Computed values

With r2SCAN+rVV10, we obtain for Cu2Zn3S4 in P41212 a magnetic moment of 0.00 μB/atom.
With DFT-r2SCAN, we obtain for chalcopyrite zinc germanium diarsenide in I4̄2d, No. 122 a heat of formation of -0.23 eV/atom. When it is measured, the formation enthalpy is -73.2 kJ/mol.
Calculations on monoclinic Sb₄As₂Te₃ in Cm, No. 8 with r2SCAN+rVV10 yield a mean atomic volume of 29.5 Å³/atom.
With DFT-r2SCAN, we obtain for SrAg2Al in Pnma a G-modulus of 22.5 GPa and a Young's modulus of elasticity of 59 GPa.
Calculations on trigonal cadmium hydroxide chloride in P3m1, No. 156 with r2SCAN+rVV10 yield a G-modulus of 18 GPa and a Young's modulus of elasticity of 47 GPa.
With DFT-r2SCAN, we obtain for tetragonal BaYGe₂ in P4/mmm, No. 123 a volumetric mass density of 5.31 g cm⁻³, an energy relative to the most stable decomposition products of 208 meV per atom, a crystal binding energy relative to isolated atoms of 4.12 eV/atom and a total DOS at the Fermi energy of 0.46 per eV per atom.
With r2SCAN+rVV10, we obtain for Pb2ZrO5 in P21/m a heat of formation of -2.11 eV/atom.
With DFT-r2SCAN, we obtain for monoclinic TiMoPt₂ in P2₁/m, No. 11 a mean atomic volume of 15.3 Å³/atom.